Calculated properties

Calculations on a P vacancy near the interface between Al2O3 and In-terminated InP(001) (depth 2.0 Å in InP from interface 1, upper cation-terminated InP(001)/Al2O3 interface) with HISS (remark: one site in one model; one charge is only metastable; includes a wider rearrangement of the stack; the same calculation in HSE06 missed its lab check) yield a transition level above valence band of InP (+2/+1) of -0.46 eV.